Relaxed structures from a DFT study of these cases:
- an N dangling bond (backed by two Al and one Ga) with added F near the interface of Si3N4 on the polar faces of Al0.25Ga0.75N
- an N dangling bond (backed by two Al and one Ga) near the interface of Si3N4 on the polar faces of Al0.25Ga0.75N

They can include metastable forms and reference structures, such as a clean host or a free molecule. Learned potentials proposed many of the starting structures, and made any amorphous part.

A periodic cell (Al20FGa55H20N146Si50), relaxed in HSE06:
292
Lattice="11.4786 0 0 -0.4415 11.4701 0 -0.3003 -0.2072 23.7841" pbc="T T T"
H 7.298 10.322 0.018
N 10.206 1.204 0.474
N 0.043 6.637 0.528
N 9.176 4.411 0.676
N 6.996 1.985 0.801
N 3.835 2.722 0.83
N 0.753 3.526 0.834
N 6.092 5.032 0.76
N 4.307 11.081 0.771
N 8.313 7.379 0.914
N 5.254 8.046 0.914
N 2.131 8.908 0.863
N 10.6 9.693 0.906
N 1.651 0.426 0.985
N 3.103 5.813 0.964
N 7.474 10.426 1.004
Ga 8.747 2.506 1.241
Ga 10.146 7.828 1.328
Al 9.239 11.001 1.308
Ga 6.538 0.279 1.419
Ga 3.379 0.907 1.444
Al 0.413 1.684 1.362
Ga 5.691 3.198 1.393
Ga 10.955 4.872 1.391
Ga 7.836 5.579 1.434
Ga 1.792 7.057 1.374
Ga 2.582 4.1 1.456
Al 4.769 6.273 1.452
Ga 6.997 8.635 1.544
Ga 3.915 9.333 1.499
Al 0.895 10.208 1.484
N 9.241 10.936 3.225
N 0.365 1.764 3.279
N 8.8 2.518 3.251
N 10.97 4.854 3.305
N 10.112 7.85 3.288
N 6.536 0.208 3.369
N 3.508 0.963 3.391
N 5.67 3.327 3.354
N 2.581 4.059 3.404
N 7.834 5.553 3.361
N 4.834 6.333 3.374
N 1.74 7.119 3.373
N 3.909 9.325 3.425
N 0.882 10.086 3.368
N 6.957 8.617 3.452
Ga 1.701 0.464 3.93
Ga 10.106 1.246 3.941
Ga 7.005 2.017 3.925
Ga 9.209 4.291 3.948
Al 3.049 5.833 3.919
Ga 10.559 9.652 3.94
Ga 3.913 2.764 3.991
Ga 0.809 3.529 3.966
Al 6.097 5.061 3.973
Ga -0.024 6.612 3.993
Ga 8.338 7.346 3.976
Al 5.226 8.081 4.016
Al 2.156 8.854 4.013
Ga 7.462 10.437 3.968
Ga 4.356 11.148 4.04
N 3.006 5.846 5.848
N 1.703 0.468 5.9
N 10.103 1.228 5.893
N 6.994 1.961 5.898
N 3.902 2.755 5.932
N 0.781 3.548 5.921
N 9.258 4.302 5.899
N 6.115 5.046 5.858
N -0.025 6.562 5.942
N 8.344 7.363 5.912
N 5.201 8.131 5.895
N 2.175 8.852 5.909
N 10.542 9.654 5.886
N 7.431 10.458 5.919
N 4.376 11.132 5.989
Al 6.556 0.216 6.532
Ga 8.768 2.501 6.511
Ga 5.676 3.262 6.533
Ga 2.576 4.055 6.523
Al 10.988 4.804 6.524
Ga 7.88 5.56 6.497
Ga 4.78 6.322 6.516
Al 1.729 7.094 6.495
Ga 10.12 7.875 6.536
Ga 6.984 8.646 6.505
Al 3.905 9.366 6.528
Ga 9.217 10.919 6.546
Ga 3.462 0.969 6.568
Ga 0.391 1.742 6.56
Ga 0.84 10.15 6.55
N 6.543 0.217 8.436
N 10.996 4.791 8.419
N 7.832 5.554 8.432
N 1.731 7.095 8.383
N 6.951 8.627 8.448
N 3.929 9.33 8.417
N 3.43 1.002 8.528
N 0.421 1.702 8.529
N 8.762 2.502 8.453
N 5.637 3.285 8.49
N 2.616 4.009 8.483
N 4.832 6.315 8.474
N 10.111 7.911 8.476
N 0.851 10.191 8.522
N 9.216 10.915 8.496
Ga 9.203 4.311 9.028
Ga -0.034 6.603 9.027
Ga 8.318 7.36 9.017
Al 5.228 8.089 9.03
Ga 10.092 1.236 9.11
Ga 6.986 2 9.092
Al 3.903 2.76 9.104
Ga 0.848 3.517 9.132
Al 6.111 5.033 9.052
Ga 3.027 5.815 9.092
Ga 2.159 8.857 9.111
Ga 7.432 10.409 9.087
Ga 4.317 11.134 9.066
Al 1.723 0.455 9.168
Ga 10.565 9.694 9.193
N 6.131 5 10.944
N -0.016 6.641 10.95
N 8.345 7.38 10.924
N 5.214 8.083 10.917
N 3.906 2.766 11.003
N 9.198 4.312 10.951
N 2.967 5.841 11.038
N 7.433 10.41 11.049
N 4.268 11.046 11.005
N 1.69 0.451 11.089
N 10.071 1.294 11.052
N 7.04 1.98 11.062
N 0.822 3.497 11.127
N 2.18 8.806 11.077
N 10.559 9.754 11.211
Ga 10.97 4.864 11.527
Ga 6.468 0.167 11.594
Al 0.356 1.708 11.645
Al 8.789 2.578 11.577
Ga 5.672 3.229 11.631
Ga 7.863 5.618 11.581
Ga 4.785 6.27 11.559
Ga 10.099 7.899 11.605
Ga 6.984 8.594 11.565
Al 3.928 9.263 11.602
Ga 3.478 0.966 11.705
Al 1.67 7.071 11.677
Ga 2.606 4.058 11.783
Ga 9.133 11.026 11.756
Ga 0.945 10.117 11.868
H 0.24 1.506 13.223
H 3.71 1.121 13.287
N 6.096 0.024 13.426
N 8.943 2.943 13.382
N 10.795 5.196 13.453
N 8.076 5.764 13.495
N 5.008 6.1 13.455
N 1.385 7.155 13.547
N 9.985 7.809 13.495
N 6.974 8.272 13.45
N 4.053 8.685 13.553
N 5.57 3.138 13.734
N 2.946 4.279 13.66
N 9.02 0.003 13.807
N 1.571 9.832 13.814
H -0.02 4.532 13.877
Si 9.152 4.562 13.928
H 4.259 9.616 13.946
H 6.539 3.394 13.951
Si 8.389 7.406 14.007
Si 5.483 7.61 14.041
Si -0.221 6.837 14.114
Si 4.546 4.651 14.218
H 0.45 2.648 14.306
Si 2.377 8.345 14.313
H 9.317 10.982 14.361
Si 5.609 1.353 14.456
Si 6.955 11.194 14.49
Si 8.842 1.725 14.566
N 0.552 3.389 15.008
Si 2.17 3.907 15.126
Si 0.896 10.604 15.111
N 7.263 1.39 15.151
N 1.526 0.805 15.381
N 10.671 10.652 15.529
N 9.202 4.313 15.595
N 3.366 2.746 15.707
N 8.454 7.851 15.712
N 4.658 0.477 15.769
N 10.101 1.837 15.764
N 5.681 7.655 15.752
N 6.583 10.18 15.787
N 4.692 4.839 15.949
N -0.395 6.786 15.865
Si 10.616 3.458 16.025
N 2.802 8.046 16.004
Si -0.098 0.807 16.136
Si 3.022 1.185 16.144
H 9.037 5.102 16.203
N 1.936 5.256 16.255
Si 7.027 8.59 16.29
Si 9.797 7.579 16.745
Si 4.366 7.932 16.745
N 1.277 10.019 16.747
Si 4.526 3.349 16.844
Si 5.264 10.869 16.775
H 6.407 2.061 16.929
Si 0.479 5.752 17.008
Si 3.429 5.399 17.056
Si -0.373 10.197 17.149
Si 2.503 9.161 17.444
N 4.235 9.579 17.373
N 11.061 4.214 17.467
N 5.68 2.365 17.581
H 6.809 6.039 17.668
N 2.586 1.362 17.788
N 10.287 8.913 17.782
N -0.151 0.312 17.857
N 9.395 6.431 17.941
N 6.833 0.125 18.03
N 4.045 6.707 17.951
N 7.069 8.77 18.004
N 3.487 4.01 18.061
H 2.025 0.626 18.189
N 0.588 6.75 18.441
H 8.739 2.141 18.527
Si 7.92 5.986 18.633
Si 7.354 10.363 18.729
Si 2.665 2.735 18.798
Si 10.054 3.89 18.904
Si 5.894 1.284 19.009
N 9.647 2.208 18.977
N 8.346 4.425 19.19
Si 10.553 6.519 19.234
N 2.108 8.845 19.178
Si 10.359 0.681 19.275
N 8.964 10.672 19.349
Si 10.092 9.296 19.478
Si 6.49 8.123 19.568
Si 4.262 6.282 19.671
N 4.969 -0.06 19.809
N 1.292 3.034 19.826
Si 1.592 7.269 19.782
N 10.921 4.981 19.931
N 3.805 2.299 19.982
N 5.412 4.907 20.027
N 2.551 5.863 20.122
N 7.479 6.846 20.081
N 4.882 7.928 20.121
N 6.389 2.487 20.224
N 9.868 7.781 20.175
N 6.623 9.756 20.164
Si 7.096 4.059 20.289
N 2.131 0.323 20.356
N -0.031 9.893 20.397
Si 1.708 10.066 20.411
Si 1.115 4.662 20.465
Si 4.887 3.37 20.612
Si 4.768 9.742 20.648
Si 3.762 0.736 20.653
Si 1.12 1.6 20.904
N 10.983 0.933 20.995
H -0.398 10.666 20.961
Si 8.658 7.358 21.317
N 0.682 7.363 21.386
H 0.142 8.227 21.353
N 3.126 9.893 21.514
Si 7.234 10.066 21.771
N 8.374 0.248 22.032
N 7.342 4.324 22.03
N 0.762 4.83 22.181
N 9.535 6.023 22.21
N 8.085 8.674 22.185
H 7.57 0.804 22.338
N 4.056 0.942 22.332
N 4.503 3.645 22.269
N 5.511 10.151 22.252
Si 9.811 1.237 22.371
N 1.659 2.296 22.395
N 10.101 3.025 22.384
H 5.455 6.141 22.389
Si -0.178 6.245 22.482
Si 8.954 4.4 22.683
Si 5.759 4.753 22.787
Si 4.037 10.829 22.801
Si 3.414 2.415 22.893
Si 0.36 3.349 22.892
F 10.605 9.553 23.271
H 1.875 8.713 23.626
H 7.951 7.361 23.69
H 4.986 7.892 23.679

A periodic cell (Al20FGa55H20N146Si50, charge -1, net moment 1 μB), relaxed in HSE06:
292
Lattice="11.4786 0 0 -0.4415 11.4701 0 -0.3003 -0.2072 23.7841" pbc="T T T"
H 7.349 10.301 0.028
N 10.208 1.211 0.484
N 0.042 6.627 0.531
N 9.169 4.411 0.685
Al 0.788 10.154 0.662
N 6.992 1.984 0.811
N 3.833 2.713 0.846
N 6.09 5.03 0.771
N 2.191 8.846 0.754
N 4.304 11.078 0.78
N 0.74 3.538 0.852
N 8.311 7.378 0.925
N 5.254 8.047 0.932
N 10.55 9.689 0.893
N 3.103 5.805 0.98
N 7.483 10.423 1.019
N 1.652 0.462 1.109
Ga 8.746 2.499 1.252
Ga 10.158 7.943 1.299
Al 9.307 10.914 1.306
Ga 6.565 0.267 1.425
Al 0.334 1.747 1.414
Ga 5.699 3.203 1.409
Ga 10.942 4.911 1.4
Ga 7.841 5.594 1.445
Ga 1.782 7.059 1.381
Ga 3.453 0.91 1.503
Ga 2.576 4.101 1.472
Al 4.766 6.277 1.463
Ga 3.894 9.325 1.51
Ga 7.004 8.635 1.555
N 0.362 1.771 3.299
N 8.796 2.531 3.263
N 10.969 4.858 3.316
N 10.107 7.838 3.302
N 9.211 10.969 3.253
N 6.53 0.214 3.378
N 3.508 0.978 3.416
N 5.668 3.335 3.367
N 2.578 4.066 3.418
N 7.829 5.559 3.373
N 4.832 6.338 3.385
N 1.739 7.132 3.376
N 3.915 9.331 3.431
N 0.921 10.142 3.386
N 6.957 8.623 3.466
Ga 10.601 9.68 3.809
Ga 7.004 2.02 3.931
Al 3.042 5.849 3.921
Ga 1.694 0.441 3.952
Ga 10.091 1.242 3.955
Ga 3.912 2.779 4.008
Ga 0.804 3.541 3.979
Ga 9.206 4.303 3.953
Al 6.098 5.07 3.981
Ga -0.033 6.633 3.992
Ga 8.353 7.36 3.979
Al 5.227 8.089 4.02
Al 2.137 8.893 3.986
Ga 7.469 10.445 3.974
Ga 4.357 11.144 4.049
N 1.704 0.491 5.928
N 10.101 1.242 5.91
N 6.99 1.966 5.909
N 3.901 2.764 5.947
N 0.777 3.558 5.933
N 9.254 4.309 5.909
N 6.112 5.051 5.868
N 3.003 5.85 5.854
N 8.338 7.368 5.923
N 5.197 8.136 5.903
N 2.178 8.855 5.909
N 10.541 9.663 5.851
N 7.423 10.464 5.933
N -0.025 6.567 5.95
N 4.373 11.139 6
Al 6.554 0.219 6.538
Ga 8.765 2.507 6.517
Ga 5.676 3.269 6.539
Ga 2.571 4.064 6.529
Al 10.984 4.817 6.527
Ga 7.879 5.571 6.5
Ga 4.776 6.329 6.517
Al 1.726 7.105 6.49
Ga 10.122 7.899 6.513
Ga 6.982 8.652 6.505
Al 3.896 9.37 6.528
Ga 0.828 10.152 6.517
Ga 9.226 10.913 6.527
Ga 3.459 0.976 6.578
Ga 0.386 1.752 6.57
N 6.538 0.221 8.445
N 10.99 4.796 8.426
N 7.827 5.557 8.44
N 1.727 7.099 8.386
N 3.925 9.334 8.422
N 3.428 1.008 8.541
N 0.415 1.709 8.543
N 8.755 2.506 8.462
N 5.632 3.289 8.5
N 2.611 4.013 8.492
N 4.826 6.319 8.481
N 10.106 7.918 8.47
N 6.945 8.63 8.455
N 0.846 10.196 8.515
N 9.213 10.918 8.493
Ga 9.198 4.314 9.03
Ga -0.041 6.611 9.021
Ga 8.317 7.366 9.012
Al 5.223 8.093 9.031
Ga 10.085 1.236 9.108
Ga 6.98 2.003 9.096
Al 3.898 2.764 9.11
Ga 0.842 3.522 9.135
Al 6.106 5.038 9.054
Ga 3.02 5.821 9.094
Ga 2.15 8.865 9.104
Ga 7.43 10.412 9.083
Ga 4.312 11.136 9.069
Al 1.717 0.455 9.165
Ga 10.562 9.698 9.182
N 6.123 5.001 10.949
N -0.024 6.643 10.95
N 8.338 7.381 10.924
N 5.205 8.083 10.921
N 3.899 2.768 11.011
N 9.191 4.311 10.955
N 2.959 5.843 11.044
N 4.262 11.046 11.011
N 1.684 0.452 11.093
N 10.063 1.294 11.055
N 7.032 1.98 11.069
N 0.816 3.499 11.133
N 2.171 8.808 11.079
N 7.426 10.41 11.051
N 10.554 9.755 11.212
Ga 10.963 4.866 11.525
Ga 6.461 0.165 11.597
Al 0.35 1.707 11.644
Al 8.782 2.577 11.577
Ga 5.665 3.23 11.636
Ga 7.858 5.619 11.579
Ga 4.777 6.27 11.562
Ga 10.092 7.901 11.603
Ga 6.977 8.593 11.564
Al 3.919 9.262 11.603
Ga 3.472 0.966 11.706
Al 1.661 7.074 11.677
Ga 2.598 4.06 11.787
Ga 9.127 11.025 11.754
Ga 0.937 10.117 11.869
H 0.234 1.506 13.223
H 3.71 1.123 13.291
N 6.086 0.019 13.43
N 8.933 2.939 13.384
N 6.961 8.265 13.45
N 10.786 5.192 13.452
N 8.066 5.757 13.494
N 4.998 6.095 13.461
N 1.375 7.154 13.549
N 9.973 7.804 13.496
N 4.041 8.68 13.557
N 5.56 3.135 13.741
N 2.937 4.275 13.666
N 9.008 -0.001 13.812
N 1.563 9.828 13.821
H -0.029 4.528 13.877
Si 9.143 4.558 13.928
H 6.529 3.389 13.959
Si 8.376 7.399 14.005
Si 5.47 7.607 14.045
H 4.248 9.611 13.95
Si -0.231 6.832 14.114
Si 4.535 4.646 14.225
H 0.441 2.642 14.307
Si 2.366 8.341 14.322
H 9.307 10.978 14.364
Si 5.596 1.347 14.46
Si 6.944 11.19 14.496
Si 8.83 1.72 14.568
N 0.542 3.385 15.007
Si 2.16 3.901 15.131
Si 0.888 10.597 15.12
N 7.251 1.386 15.153
N 1.515 0.798 15.387
N 10.664 10.645 15.53
N 9.195 4.309 15.595
N 3.351 2.739 15.714
N 8.436 7.836 15.71
N 4.645 0.472 15.774
N 10.091 1.832 15.762
N 5.664 7.652 15.755
N 6.57 10.173 15.79
N -0.407 6.773 15.862
Si 10.607 3.45 16.026
N 4.679 4.831 15.956
N 2.787 8.042 16.013
Si -0.112 0.798 16.142
Si 3.008 1.178 16.154
H 9.032 5.095 16.207
N 1.925 5.249 16.258
Si 7.013 8.581 16.294
Si 9.781 7.563 16.739
Si 4.349 7.928 16.751
N 1.267 10.011 16.758
Si 5.25 10.863 16.782
H 6.395 2.06 16.934
Si 4.51 3.341 16.852
Si 0.469 5.744 17.011
Si 3.415 5.391 17.066
Si -0.384 10.19 17.154
N 4.221 9.574 17.381
N 11.054 4.201 17.47
Si 2.487 9.156 17.476
N 5.669 2.363 17.587
H 6.804 6.02 17.668
N 2.575 1.355 17.798
N 10.261 8.9 17.759
N -0.167 0.306 17.854
N 9.388 6.413 17.936
N 6.819 0.122 18.028
N 4.033 6.7 17.956
N 7.057 8.761 18.006
N 3.469 4 18.068
H 2.042 0.608 18.216
N 0.58 6.744 18.439
H 8.737 2.127 18.53
Si 7.914 5.972 18.635
Si 7.336 10.358 18.728
Si 2.658 2.723 18.817
Si 10.048 3.874 18.911
Si 5.883 1.281 19.017
N 9.644 2.193 18.98
N 8.341 4.414 19.198
Si 10.547 6.505 19.233
N 2.099 8.839 19.206
Si 10.355 0.662 19.287
N 8.943 10.663 19.335
Si 10.062 9.277 19.45
Si 6.485 8.113 19.576
Si 4.252 6.277 19.68
N 4.972 -0.058 19.811
Si 1.579 7.266 19.79
N 1.295 3.017 19.86
N 10.92 4.968 19.93
N 3.805 2.283 19.99
N 5.399 4.897 20.034
N 2.539 5.857 20.128
N 7.473 6.831 20.08
N 4.88 7.915 20.125
N 6.385 2.483 20.231
N 9.855 7.765 20.162
N 6.613 9.75 20.165
Si 7.089 4.056 20.3
N -0.063 9.895 20.307
N 2.124 0.311 20.365
Si 1.109 4.651 20.478
Si 1.67 10.053 20.487
Si 4.881 3.358 20.624
Si 3.753 0.713 20.662
Si 4.771 9.742 20.651
Si 1.106 1.569 20.93
N 10.965 0.928 21.002
H -0.449 10.56 20.98
Si 8.658 7.348 21.319
N 0.667 7.355 21.389
H 0.123 8.217 21.36
N 3.157 9.889 21.501
Si 7.237 10.065 21.774
N 8.37 0.248 22.036
N 7.332 4.321 22.039
N 0.761 4.817 22.188
N 9.533 6.013 22.208
N 8.093 8.674 22.163
N 4.047 0.93 22.343
N 4.493 3.633 22.281
N 5.519 10.151 22.258
H 7.565 0.795 22.355
Si 9.806 1.232 22.386
N 1.634 2.253 22.442
N 10.093 3.024 22.392
H 5.439 6.13 22.395
Si -0.181 6.236 22.504
Si 8.946 4.398 22.696
F 0.746 10.265 22.746
Si 5.751 4.746 22.802
Si 4.042 10.816 22.807
Si 3.412 2.4 22.909
Si 0.343 3.343 22.909
H 2.092 8.497 23.544
H 7.948 7.355 23.702
H 4.989 7.896 23.697

A periodic cell (Al20FGa55H20N146Si50, charge -2), relaxed in HSE06:
292
Lattice="11.4786 0 0 -0.4415 11.4701 0 -0.3003 -0.2072 23.7841" pbc="T T T"
H 7.355 10.316 0.033
N 10.21 1.22 0.481
N 0.049 6.635 0.534
Al 0.829 10.228 0.545
N 9.178 4.417 0.687
N 2.2 8.865 0.728
N 7.006 1.989 0.822
N 6.1 5.037 0.776
N 10.593 9.707 0.81
N 4.331 11.085 0.795
N 3.844 2.727 0.853
N 0.753 3.542 0.853
N 8.33 7.391 0.93
N 5.262 8.054 0.94
N 1.665 0.465 0.971
N 3.107 5.82 0.99
N 7.506 10.43 1.022
Ga 8.766 2.494 1.253
Ga 10.186 7.975 1.286
Al 9.344 10.916 1.291
Ga 6.573 0.271 1.434
Al 0.414 1.682 1.376
Ga 5.699 3.198 1.41
Ga 10.956 4.905 1.401
Ga 7.854 5.603 1.446
Ga 1.788 7.082 1.383
Ga 3.379 0.889 1.462
Ga 2.583 4.106 1.468
Al 4.774 6.283 1.467
Ga 3.894 9.34 1.514
Ga 7.016 8.645 1.555
N 9.229 10.955 3.248
N 0.368 1.772 3.287
N 8.803 2.527 3.268
N 10.975 4.859 3.32
N 10.112 7.842 3.295
N 6.541 0.21 3.388
N 3.515 0.97 3.401
N 5.674 3.332 3.372
N 2.585 4.062 3.42
N 7.835 5.557 3.376
N 4.84 6.336 3.391
N 1.748 7.122 3.381
N 3.919 9.324 3.438
N 6.964 8.621 3.469
N 0.913 10.092 3.51
Ga 10.607 9.669 3.848
Ga 1.694 0.418 3.889
Ga 10.111 1.237 3.94
Ga 7.011 2.017 3.927
Al 3.048 5.84 3.918
Ga 3.912 2.761 3.995
Ga 0.808 3.527 3.967
Ga 9.214 4.298 3.95
Al 6.103 5.065 3.98
Ga -0.028 6.635 3.987
Ga 8.362 7.359 3.973
Al 5.234 8.089 4.02
Al 2.144 8.876 4.016
Ga 7.484 10.445 3.97
Ga 4.353 11.146 4.04
N 1.708 0.491 5.916
N 10.104 1.235 5.908
N 6.994 1.963 5.912
N 3.906 2.758 5.944
N 0.78 3.554 5.932
N 9.258 4.305 5.911
N 6.116 5.046 5.871
N 3.008 5.842 5.858
N 8.342 7.361 5.924
N 5.207 8.131 5.907
N 2.198 8.832 5.941
N 10.526 9.653 5.885
N 7.426 10.46 5.936
N -0.022 6.564 5.953
N 4.376 11.132 6.001
Al 6.554 0.215 6.532
Ga 8.77 2.501 6.511
Ga 5.676 3.262 6.533
Ga 2.575 4.054 6.52
Al 10.989 4.811 6.522
Ga 7.882 5.565 6.497
Ga 4.779 6.324 6.514
Al 1.731 7.094 6.498
Ga 10.123 7.889 6.523
Ga 6.989 8.648 6.502
Al 3.906 9.364 6.534
Ga 0.836 10.149 6.48
Ga 9.225 10.913 6.534
Ga 3.456 0.968 6.565
Ga 0.394 1.742 6.556
N 6.538 0.217 8.445
N 10.991 4.79 8.427
N 7.826 5.553 8.441
N 1.727 7.089 8.396
N 3.929 9.33 8.43
N 3.429 1.002 8.54
N 0.415 1.704 8.541
N 8.756 2.502 8.462
N 5.632 3.284 8.5
N 2.612 4.007 8.491
N 4.827 6.314 8.484
N 10.105 7.908 8.482
N 6.946 8.625 8.458
N 0.847 10.191 8.508
N 9.21 10.916 8.504
Ga 9.198 4.309 9.025
Ga -0.041 6.604 9.025
Ga 8.316 7.36 9.013
Al 5.223 8.088 9.032
Ga 10.087 1.234 9.106
Ga 6.98 1.998 9.091
Al 3.897 2.757 9.105
Ga 0.843 3.515 9.129
Al 6.106 5.033 9.052
Ga 3.021 5.813 9.095
Ga 2.148 8.862 9.097
Ga 7.429 10.408 9.084
Ga 4.312 11.134 9.067
Al 1.716 0.447 9.155
Ga 10.567 9.694 9.174
N 6.12 4.997 10.95
N 8.333 7.377 10.927
N 5.201 8.079 10.924
N 3.897 2.765 11.01
N 9.189 4.307 10.954
N 2.957 5.839 11.047
N -0.027 6.638 10.955
N 4.26 11.042 11.013
N 1.682 0.446 11.09
N 10.061 1.29 11.057
N 7.03 1.976 11.069
N 0.814 3.495 11.132
N 2.167 8.805 11.08
N 7.422 10.406 11.055
N 10.552 9.751 11.213
Ga 10.961 4.861 11.525
Ga 6.458 0.163 11.599
Al 0.349 1.703 11.641
Al 8.779 2.573 11.575
Ga 5.662 3.226 11.634
Ga 7.855 5.614 11.576
Ga 4.775 6.266 11.563
Ga 10.088 7.898 11.602
Ga 6.971 8.589 11.566
Al 3.913 9.259 11.603
Ga 3.468 0.962 11.702
Al 1.659 7.072 11.68
Ga 2.595 4.055 11.787
Ga 9.126 11.02 11.751
Ga 0.934 10.114 11.872
H 0.238 1.506 13.22
H 3.7 1.119 13.288
N 6.081 0.02 13.432
N 8.926 2.936 13.382
N 10.779 5.19 13.451
N 8.058 5.752 13.492
N 4.991 6.093 13.463
N 9.961 7.8 13.495
N 6.949 8.26 13.451
N 1.367 7.153 13.552
N 4.03 8.678 13.561
N 5.553 3.134 13.744
N 2.93 4.271 13.668
N 9.002 -0.004 13.817
N 1.555 9.826 13.832
H -0.036 4.526 13.879
Si 9.137 4.555 13.927
H 6.521 3.388 13.962
Si 8.364 7.395 14.004
H 4.237 9.609 13.954
Si -0.24 6.831 14.113
Si 5.457 7.607 14.05
Si 4.527 4.646 14.227
H 0.437 2.641 14.307
Si 2.355 8.34 14.336
H 9.302 10.977 14.368
Si 5.59 1.346 14.464
Si 6.936 11.19 14.501
Si 8.825 1.719 14.568
N 0.536 3.385 15.007
Si 2.153 3.902 15.135
Si 0.887 10.592 15.138
N 7.246 1.387 15.154
N 1.513 0.796 15.393
N 10.664 10.644 15.537
N 9.187 4.306 15.593
N 3.341 2.739 15.721
N 8.418 7.83 15.707
N 4.638 0.473 15.775
N 10.088 1.832 15.755
N 5.644 7.658 15.76
N 6.557 10.173 15.793
N -0.418 6.773 15.858
Si 10.6 3.451 16.027
N 4.67 4.833 15.958
N 2.769 8.046 16.025
Si -0.117 0.799 16.144
Si 3.003 1.178 16.163
H 9.024 5.093 16.206
N 1.919 5.251 16.258
Si 6.998 8.58 16.297
Si 9.768 7.564 16.732
Si 4.325 7.939 16.757
N 1.262 10.011 16.782
Si 5.236 10.865 16.79
H 6.391 2.066 16.941
Si 4.501 3.346 16.856
Si 0.462 5.749 17.011
Si 3.407 5.396 17.071
Si -0.39 10.198 17.17
N 4.207 9.579 17.397
N 11.048 4.205 17.466
Si 2.471 9.166 17.541
N 5.661 2.369 17.588
H 6.8 6.022 17.668
N 10.233 8.905 17.741
N 2.58 1.349 17.809
N -0.176 0.32 17.851
N 9.381 6.413 17.93
N 6.799 0.129 18.025
N 4.023 6.705 17.961
N 7.046 8.765 18.006
N 3.462 4.003 18.07
H 2.083 0.59 18.251
N 0.577 6.754 18.432
H 8.704 2.138 18.61
Si 7.909 5.975 18.636
Si 7.319 10.368 18.724
Si 2.657 2.723 18.823
Si 10.046 3.879 18.912
Si 5.863 1.289 19.024
N 9.644 2.201 18.983
N 8.337 4.417 19.198
Si 10.545 6.511 19.225
Si 10.356 0.668 19.292
N 2.084 8.852 19.27
N 8.922 10.679 19.318
Si 10.028 9.282 19.429
Si 6.48 8.118 19.582
Si 4.246 6.285 19.688
N 4.969 -0.053 19.817
N 1.286 3.026 19.844
Si 1.573 7.278 19.797
N 10.917 4.976 19.924
N 3.807 2.277 19.991
N 5.394 4.9 20.031
N 2.531 5.865 20.132
N 7.469 6.834 20.079
N 9.846 7.769 20.149
N 4.878 7.919 20.134
N 6.384 2.49 20.23
N 6.612 9.755 20.165
N -0.111 9.936 20.24
Si 7.085 4.062 20.304
N 2.115 0.308 20.414
Si 1.106 4.658 20.479
Si 4.877 3.36 20.63
Si 3.748 0.703 20.683
Si 4.778 9.758 20.668
Si 1.606 10.054 20.661
Si 1.111 1.59 20.94
H -0.526 10.603 20.896
N 10.968 0.942 21.012
Si 8.658 7.352 21.317
H 0.063 8.199 21.323
N 0.646 7.367 21.38
N 3.196 9.908 21.532
Si 7.251 10.079 21.772
N 8.382 0.261 22.028
N 7.339 4.326 22.04
N 0.756 4.838 22.186
N 9.532 6.024 22.208
N 8.102 8.684 22.152
N 4.5 3.644 22.283
N 5.549 10.174 22.265
H 7.575 0.798 22.36
N 4.069 0.945 22.354
Si 9.814 1.246 22.401
N 1.662 2.316 22.411
N 10.104 3.039 22.392
H 5.452 6.135 22.398
Si -0.185 6.248 22.511
F 0.858 10.07 22.486
Si 8.955 4.404 22.699
Si 5.757 4.75 22.809
Si 4.075 10.835 22.83
Si 3.414 2.41 22.92
Si 0.361 3.36 22.916
H 2.138 8.475 23.533
H 7.962 7.359 23.706
H 4.994 7.902 23.706
